DFT results

Formula  System  Method  Remark  Result
interstitial F impurity at the asymmetric Σ75 grain boundary (3 4̄ 0)/(2 1̄1 10) of bcc Mo, misorientation angle 52.2°  rank 1 among 129 sites, lowest MLIP energy first, solute density 0.67 nm⁻²  PBEsol + Landauer transport  the same calculation in r2SCAN missed its lab check on pure metals' clean boundaries  specific resistance added to the clean boundary's 0.020 fΩ m²; specific resistance 0.927 fΩ m²; mean electron reflection probability (incident from the (3 -4 0) grain) 53.3 %; mean electron reflection probability (incident from the (2 -11 10) grain) 52.6 %; Landauer conductance per area 0.5717 ×10¹⁵ S/m²
Cl in the asymmetric (10 6̄ 4̄ 1)/(8 6̄ 2̄ 9̄) boundary of a 70°-misoriented hcp Ru bicrystal  most stable arrangement found, 1.99 solute atoms per nm²  PBEsol + Landauer transport  the same calculation in r2SCAN missed its lab check on pure metals' clean boundaries; the solute changed the boundary's structure  specific resistance added to the clean boundary's 0.14 fΩ m²; specific resistance 0.903 fΩ m²; mean electron reflection probability (incident from the (10 -6 -4 1) grain) 56.0 %; mean electron reflection probability (incident from the (8 -6 -2 -9) grain) 61.3 %; Landauer conductance per area 0.6496 ×10¹⁵ S/m²
C at the Σ9 (111)/(-1-15)[1-10] asymmetric tilt grain boundary in fcc Cu  interstitial impurity, 1.0 impurity atoms per nm²  PBEsol + Landauer transport  the same calculation in r2SCAN missed its lab check on pure metals' clean boundaries; a lower structure may exist; may not be converged  specific resistance added to the clean boundary's 0.092 fΩ m²; specific resistance 0.235 fΩ m²; mean electron reflection probability (incident from the (111) grain) 20.3 %; mean electron reflection probability (incident from the (-1-15) grain) 21.5 %; Landauer conductance per area 0.8887 ×10¹⁵ S/m²
fluorine-containing Σ75 asymmetric boundary (3 4̄ 0)/(2 1̄1 10) (52.2° misorientation) in RuAl (CsCl type)  most stable arrangement found, 3.0 solute atoms per nm²  PBEsol + Landauer transport  the same calculation in r2SCAN missed its lab check on pure metals' clean boundaries; the solute changed the boundary's structure; without spin, though a magnetic state lies lower; may not be converged  specific resistance added to the clean boundary's 0.64 fΩ m²; specific resistance 1.92 fΩ m²; mean electron reflection probability (incident from the (3 -4 0) grain) 72.3 %; mean electron reflection probability (incident from the (2 -11 10) grain) 72.4 %; Landauer conductance per area 0.3773 ×10¹⁵ S/m²
N at the Σ9 (221)[11̄0] symmetric tilt grain boundary in fcc Ir  interstitial impurity, 2.25 impurity atoms per nm²  LAK + Landauer transport  the same calculation in r2SCAN missed its lab check on pure metals' clean boundaries; may not be converged  specific resistance added to the clean boundary's 0.053 fΩ m²; specific resistance 0.727 fΩ m²; mean electron reflection probability 58.4 %; Landauer conductance per area 0.8025 ×10¹⁵ S/m²
Si at the Σ3(112)[11̄0] symmetric tilt GB in fcc Rh  substitutional at Rh site, 1.41 solute atoms/nm²  LAK + Landauer transport  the same calculation in r2SCAN missed its lab check on pure metals' clean boundaries; may not be converged  specific resistance added to the clean boundary's 0.066 fΩ m²; specific resistance 0.413 fΩ m²; mean electron reflection probability 49.1 %; Landauer conductance per area 1.188 ×10¹⁵ S/m²
Σ5 (210) symmetric tilt grain boundary about the [001] axis in L12 Al₃Sc, with Ag substituting for Sc  boundary loaded with 2.68 solute atoms per nm²  LAK + Landauer transport  the same calculation in r2SCAN missed its lab check on pure metals' clean boundaries; may not be converged  specific resistance added to the clean boundary's 0.78 fΩ m²; specific resistance 2.34 fΩ m²; mean electron reflection probability 57.3 %; Landauer conductance per area 0.2450 ×10¹⁵ S/m²
Ru on the Ni site at the Σ3 (112)[11̄0] symmetric tilt grain boundary of CsCl-type NiAl  boundary loaded with 4.98 solute atoms per nm²  LAK + Landauer transport  the same calculation in r2SCAN missed its lab check on pure metals' clean boundaries; may not be converged  specific resistance added to the clean boundary's 0.384 fΩ m²; specific resistance 0.690 fΩ m²; mean electron reflection probability 41.9 %; Landauer conductance per area 0.6074 ×10¹⁵ S/m²
Mo replacing Si at a (110) twin boundary in NiSi (MnP-type)  boundary loaded with 2.94 solute atoms per nm²  PBEsol + Landauer transport  the same calculation in r2SCAN missed its lab check on pure metals' clean boundaries; may not be converged  specific resistance added to the clean boundary's 0.84 fΩ m²; specific resistance 1.98 fΩ m²; mean electron reflection probability 55.0 %; Landauer conductance per area 0.2772 ×10¹⁵ S/m²
Si substituting for Ti at the (011) twin boundary in C54 TiSi₂  0.88 solute atoms per square nanometre, a-axis shortest, c-axis longest  PBEsol + Landauer transport  the same calculation in r2SCAN missed its lab check on pure metals' clean boundaries; may not be converged  specific resistance added to the clean boundary's 0.202 fΩ m²; specific resistance 0.985 fΩ m²; mean electron reflection probability 37.6 %; Landauer conductance per area 0.3815 ×10¹⁵ S/m²